ωB97M-V/SMD//B3LYP-D4 gives aqueous SiF-O at a corner of the prism Si6O9, on the edge between its two triangles, whose other corners bear H (before any attack on the bond shown by the dash) a Si-O Wiberg bond order (bond to the leaving group) of 0.73, an intrinsic atomic orbital charge on the central Si of 2.02 e, an intrinsic atomic orbital charge on the leaving O of -1.01 e, a HOMO energy of -12.079 eV and a LUMO energy (may be a diffuse state) of 0.802 eV.
ωB97M-V/SMD//B3LYP-D4 gives the third transition state in the aqueous cleavage of the Si-O bond of SiF3-OAl(OH)2(H2O) (a cluster model of a silicate of Al) by water (helped by H3PO4) (3 further explicit waters, etchant at 1 mol/L, associative path; at this point: H transfer) a Si-O Wiberg bond order (bond to the leaving group) of 0.47, an intrinsic atomic orbital charge on the central Si of 1.94 e and an intrinsic atomic orbital charge on the leaving O of -0.86 e.
ωB97M-V/SMD//B3LYP-D4 predicts that the third transition state in the aqueous cleavage of the Si-O bond of Si(OH)F2-OH by two HF (3 further explicit waters, etchant at 1 mol/L, its parts already together, associative path; at this point: Si-O breaks) has a Si-O Wiberg bond order (bond to the leaving group) of 0.24, an intrinsic atomic orbital charge on the central Si of 2.06 e and an intrinsic atomic orbital charge on the leaving O of -0.68 e.
ωB97M-V/SMD//B3LYP-D4 gives the first intermediate in the aqueous cleavage of the Si-O bond of SiF3-OAl(OH)3⁻ (a cluster model of a silicate of Al) by acid hydrolysis with H3O⁺ (3 further explicit waters, etchant at 1 mol/L, associative path; at this point: adduct) a Si-O Wiberg bond order (bond to the leaving group) of 0.78, an intrinsic atomic orbital charge on the central Si of 1.98 e and an intrinsic atomic orbital charge on the leaving O of -1.08 e.
ωB97M-V/SMD//B3LYP-D4 predicts that the first transition state for H2SO4-assisted hydrolysis of the Si–O bond in Si(OSiH3)3-OH (SiO2 cluster model) in aqueous solution (3 further explicit waters, etchant at 1 mol/L, its parts already together, associative path; at this point: Si-O forms and H transfer) has a Si-O Wiberg bond order (bond to the leaving group) of 0.53, an intrinsic atomic orbital charge on the central Si of 1.92 e, an intrinsic atomic orbital charge on the leaving O of -0.73 e and a Si-O Wiberg bond order (forming bond) of 0.20.
ωB97M-V/SMD//B3LYP-D4 predicts that the first intermediate in the aqueous cleavage of the Si-O bond of Si(CH2OH)(OH)2-OSiH3 (a cluster model of a low-k film or a silane's monolayer) by HF (3 further explicit waters, etchant at 1 mol/L, associative path; at this point: adduct) has a Si-O Wiberg bond order (bond to the leaving group) of 0.53, an intrinsic atomic orbital charge on the central Si of 1.79 e, an intrinsic atomic orbital charge on the leaving O of -1.02 e and a Si-F Wiberg bond order (new bond) of 0.43.
ωB97M-V/SMD//B3LYP-D4 gives the second intermediate in the aqueous cleavage of the Si-O bond of Si(OH)3-OSi(OH)3 (a cluster model of SiO2) by HF (4 further explicit waters, etchant at 1 mol/L, associative path; at this point: adduct) a Si-O Wiberg bond order (bond to the leaving group) of 0.38, an intrinsic atomic orbital charge on the central Si of 1.93 e, an intrinsic atomic orbital charge on the leaving O of -0.86 e and a Si-F Wiberg bond order (new bond) of 0.53.
ωB97M-V/SMD//B3LYP-D4 predicts that the third transition state in the aqueous cleavage of the Si-O bond of Si(OH)3-OSi(OH)2F (a cluster model of SiO2) by HF (3 further explicit waters, etchant at 1 mol/L, associative path; at this point: Si-O breaks) has a Si-O Wiberg bond order (bond to the leaving group) of 0.21, an intrinsic atomic orbital charge on the central Si of 1.96 e and an intrinsic atomic orbital charge on the leaving O of -0.89 e.
ωB97M-V/SMD//B3LYP-D4 predicts that the second transition state in the aqueous cleavage of the Si-O bond of Si(OH)F2-OSiH3 (a cluster model of SiO2) by H3PO4 (1 further explicit water, etchant at 1 mol/L, associative path; at this point: H transfer) has a Si-O Wiberg bond order (bond to the leaving group) of 0.46, an intrinsic atomic orbital charge on the central Si of 1.99 e and an intrinsic atomic orbital charge on the leaving O of -0.91 e.
ωB97M-V/SMD//B3LYP-D4 predicts that the first transition state in the aqueous cleavage of the Si-O bond of SiF3-OTi(OH)3 (a cluster model of a silicate of Ti) by acid hydrolysis with H3O⁺ (3 further explicit waters, etchant at 1 mol/L, associative path; at this point: Si-O forms) has a Si-O Wiberg bond order (bond to the leaving group) of 0.79, an intrinsic atomic orbital charge on the central Si of 2.06 e, an intrinsic atomic orbital charge on the leaving O of -0.88 e and a Si-O Wiberg bond order (forming bond) of 0.22.
ωB97M-V/SMD//B3LYP-D4 predicts that the third transition state in the aqueous cleavage of the Si-O bond of Si(OH)F2-OH by H2PO4⁻ (3 further explicit waters, etchant at 1 mol/L, associative path; at this point: Si-O breaks) has a Si-O Wiberg bond order (bond to the leaving group) of 0.22, an intrinsic atomic orbital charge on the central Si of 2.01 e and an intrinsic atomic orbital charge on the leaving O of -0.74 e.
ωB97M-V/SMD//B3LYP-D4 gives the first transition state in the aqueous cleavage of the Si-O bond of SiF-O at a corner of the prism Si6O9, on the edge between its two triangles, whose other corners bear H (a cluster model of SiO2) by F⁻ (3 further explicit waters, etchant at 1 mol/L, associative path; at this point: Si-F forms) a Si-O Wiberg bond order (bond to the leaving group) of 0.72, an intrinsic atomic orbital charge on the central Si of 1.98 e, an intrinsic atomic orbital charge on the leaving O of -1.00 e and a Si-F Wiberg bond order (forming bond) of 0.10.
ωB97M-V/SMD//B3LYP-D4 predicts that the intermediate in the aqueous cleavage of the Si-O bond of Si(CH3)(OH)2-OSiH3 (a cluster model of a low-k organosilicate) by water (helped by acetic acid) (3 further explicit waters, etchant at 1 mol/L, associative path; at this point: adduct) has a Si-O Wiberg bond order (bond to the leaving group) of 0.54, an intrinsic atomic orbital charge on the central Si of 1.77 e and an intrinsic atomic orbital charge on the leaving O of -1.00 e.
ωB97M-V/SMD//B3LYP-D4 gives IM3 of Si–O bond cleavage by F⁻(aq), SiF3–OSiH3 model cluster of SiO2 (2 further explicit waters, etchant at 1 mol/L, associative path; at this point: adduct) a Si-O Wiberg bond order (bond to the leaving group) of 0.32, an intrinsic atomic orbital charge on the central Si of 1.98 e and an intrinsic atomic orbital charge on the leaving O of -0.83 e.
ωB97M-V/SMD//B3LYP-D4 predicts that the second transition state in the aqueous cleavage of the Si-O bond of Si(OSiH3)3-OH (a cluster model of SiO2) by F⁻ with NH4⁺ (3 further explicit waters, etchant at 1 mol/L, its parts already together, associative path; at this point: Si-O breaks and H transfer) has a Si-O Wiberg bond order (bond to the leaving group) of 0.19, an intrinsic atomic orbital charge on the central Si of 1.95 e and an intrinsic atomic orbital charge on the leaving O of -0.73 e.
ωB97M-V/SMD//B3LYP-D4 gives the intermediate in the aqueous cleavage of the Si-O bond of Si(OH)3-OB(OH)2 (a cluster model of borosilicate glass) by OH⁻ with N(CH3)4⁺ (3 further explicit waters, etchant at 1 mol/L, its parts already together, associative path; at this point: adduct) a Si-O Wiberg bond order (bond to the leaving group) of 0.51, an intrinsic atomic orbital charge on the central Si of 1.87 e and an intrinsic atomic orbital charge on the leaving O of -0.89 e.
ωB97M-V/SMD//B3LYP-D4 gives INT2 for Si–O bond cleavage in Si(OSiH3)(OH)2-OH (SiO2 cluster model) by aqueous H2PO4⁻ (3 further explicit waters, etchant at 1 mol/L, associative path; at this point: adduct) a Si-O Wiberg bond order (bond to the leaving group) of 0.35, an intrinsic atomic orbital charge on the central Si of 1.88 e and an intrinsic atomic orbital charge on the leaving O of -0.73 e.
ωB97M-V/SMD//B3LYP-D4 gives the second transition state in the aqueous cleavage of the Si-O bond of Si(CH3)(OH)2-OSi(OH)3 (a cluster model of a low-k organosilicate) by HF with HCl (3 further explicit waters, etchant at 1 mol/L, its parts already together, associative path; at this point: H transfer) a Si-O Wiberg bond order (bond to the leaving group) of 0.45, an intrinsic atomic orbital charge on the central Si of 1.84 e and an intrinsic atomic orbital charge on the leaving O of -0.96 e.
ωB97M-V/SMD//B3LYP-D4 predicts that the second transition state in the aqueous cleavage of the Si-O bond of Si(OH)2-O in the ring Si(OH)2O(SiH2O)4 (a cluster model of SiO2) by H3PO4 with H3O⁺ (3 further explicit waters, etchant at 1 mol/L, its parts already together, associative path; at this point: H transfer) has a Si-O Wiberg bond order (bond to the leaving group) of 0.44, an intrinsic atomic orbital charge on the central Si of 1.87 e and an intrinsic atomic orbital charge on the leaving O of -0.91 e.
ωB97M-V/SMD//B3LYP-D4 gives aqueous-phase SiF3-OAl(OH)2(H2O) (reactant state, dash marks the bond to be attacked) a Si-O Wiberg bond order (bond to the leaving group) of 0.89, an intrinsic atomic orbital charge on the central Si of 2.13 e, an intrinsic atomic orbital charge on the leaving O of -1.06 e, a HOMO energy of -11.060 eV and a LUMO energy (may be a diffuse state) of 0.412 eV.
ωB97M-V/SMD//B3LYP-D4 predicts that the second transition state for Si–O bond cleavage in Si(OH)2F-OSi(OH)3 (SiO2 cluster model) by HF in aqueous solution (6 further explicit waters, etchant at 1 mol/L, associative path; at this point: H transfer) has a Si-O Wiberg bond order (bond to the leaving group) of 0.40, an intrinsic atomic orbital charge on the central Si of 1.98 e and an intrinsic atomic orbital charge on the leaving O of -0.91 e.
ωB97M-V/SMD//B3LYP-D4 gives the first transition state for cleavage of the Si–O bond in the SiO2 cluster model SiF3-OSiH3 by HF2⁻ in aqueous solution (4 further explicit waters, etchant at 1 mol/L, associative path; at this point: Si-F forms and H transfer) a Si-O Wiberg bond order (bond to the leaving group) of 0.78, an intrinsic atomic orbital charge on the central Si of 2.09 e, an intrinsic atomic orbital charge on the leaving O of -1.02 e and a Si-F Wiberg bond order (forming bond) of 0.15.
ωB97M-V/SMD//B3LYP-D4 predicts that the first transition state in the aqueous cleavage of the Si-O bond of Si(OH)3-OSi(NH2)3 (a cluster model of silicon oxynitride) by HF with H3O⁺ (3 further explicit waters, etchant at 1 mol/L, its parts already together, associative path; at this point: Si-F forms) has a Si-O Wiberg bond order (bond to the leaving group) of 0.64, an intrinsic atomic orbital charge on the central Si of 1.93 e, an intrinsic atomic orbital charge on the leaving O of -0.99 e and a Si-F Wiberg bond order (forming bond) of 0.21.
ωB97M-V/SMD//B3LYP-D4 gives the fourth transition state in the aqueous cleavage of the Si-O bond of Si-OH at a corner of the cage Si4O6, whose other corners bear H (a cluster model of SiO2) by water (helped by H3PO4) (3 further explicit waters, etchant at 1 mol/L, associative path; at this point: Si-O breaks) a Si-O Wiberg bond order (bond to the leaving group) of 0.15, an intrinsic atomic orbital charge on the central Si of 1.90 e and an intrinsic atomic orbital charge on the leaving O of -0.75 e.
ωB97M-V/SMD//B3LYP-D4 predicts that the intermediate in the aqueous cleavage of the Si-O bond of Si(OH)2-O in the ring Si(OH)2O(SiH2O) (a cluster model of strained SiO2) by H3PO4 (3 further explicit waters, etchant at 1 mol/L, associative path; at this point: adduct) has a Si-O Wiberg bond order (bond to the leaving group) of 0.51, an intrinsic atomic orbital charge on the central Si of 1.87 e and an intrinsic atomic orbital charge on the leaving O of -1.08 e.
ωB97M-V/SMD//B3LYP-D4 gives the second transition state in the aqueous cleavage of the Si-O bond of Si(OSiH3)(OH)2-OH (a cluster model of SiO2) by H3PO4 with H3O⁺ (3 further explicit waters, etchant at 1 mol/L, its parts already together, associative path; at this point: Si-O breaks) a Si-O Wiberg bond order (bond to the leaving group) of 0.20, an intrinsic atomic orbital charge on the central Si of 1.92 e and an intrinsic atomic orbital charge on the leaving O of -0.73 e.
ωB97M-V/SMD//B3LYP-D4 gives the third intermediate in the aqueous cleavage of the Si-O bond of Si(OSiH3)2F-OSiH3 (a cluster model of SiO2) by acid hydrolysis with H3O⁺ (3 further explicit waters, etchant at 1 mol/L, associative path; at this point: adduct) a Si-O Wiberg bond order (bond to the leaving group) of 0.33, an intrinsic atomic orbital charge on the central Si of 1.94 e and an intrinsic atomic orbital charge on the leaving O of -0.83 e.
ωB97M-V/SMD//B3LYP-D4 gives the second intermediate in the aqueous cleavage of the Si-O bond of Si(OH)3-OSi(OSiH3)3 (a cluster model of SiO2) by HF with H3O⁺ (3 further explicit waters, etchant at 1 mol/L, its parts already together, associative path; at this point: adduct) a Si-O Wiberg bond order (bond to the leaving group) of 0.38, an intrinsic atomic orbital charge on the central Si of 1.93 e, an intrinsic atomic orbital charge on the leaving O of -0.86 e and a Si-F Wiberg bond order (new bond) of 0.53.
ωB97M-V/SMD//B3LYP-D4 gives the first transition state in the aqueous cleavage of the Si-O bond of Si(OH)3-OGe(OH)3 (a cluster model of SiGe's oxide) by H2F3⁻ (3 further explicit waters, etchant at 1 mol/L, associative path; at this point: Si-F forms) a Si-O Wiberg bond order (bond to the leaving group) of 0.71, an intrinsic atomic orbital charge on the central Si of 1.91 e, an intrinsic atomic orbital charge on the leaving O of -0.98 e and a Si-F Wiberg bond order (forming bond) of 0.22.
ωB97M-V/SMD//B3LYP-D4 gives the first transition state in the aqueous cleavage of the Si-O bond of Si(OH)3-OH by water (6 further explicit waters, in pure water, associative path; at this point: Si-O forms and H transfer) a Si-O Wiberg bond order (bond to the leaving group) of 0.59, an intrinsic atomic orbital charge on the central Si of 1.88 e, an intrinsic atomic orbital charge on the leaving O of -0.91 e and a Si-O Wiberg bond order (forming bond) of 0.46.
ωB97M-V/SMD//B3LYP-D4 gives the first transition state in the aqueous cleavage of the Si-O bond of Si(OH)3-OB(OH)2 (a cluster model of borosilicate glass) by HO2⁻ (keeping its O-O bond) (3 further explicit waters, etchant at 1 mol/L, associative path; at this point: Si-O forms) a Si-O Wiberg bond order (bond to the leaving group) of 0.59, an intrinsic atomic orbital charge on the central Si of 1.89 e, an intrinsic atomic orbital charge on the leaving O of -0.89 e and a Si-O Wiberg bond order (forming bond) of 0.24.
ωB97M-V/SMD//B3LYP-D4 gives the first transition state in the aqueous cleavage of the Si-O bond of Si(CH2CH2CF3)(CH3)2-OSiH3 (a cluster model of a silylated oxide or low-k film) by OH⁻ (3 further explicit waters, etchant at 1 mol/L, associative path; at this point: Si-O forms) a Si-O Wiberg bond order (bond to the leaving group) of 0.60, an intrinsic atomic orbital charge on the central Si of 1.53 e, an intrinsic atomic orbital charge on the leaving O of -1.03 e and a Si-O Wiberg bond order (forming bond) of 0.17.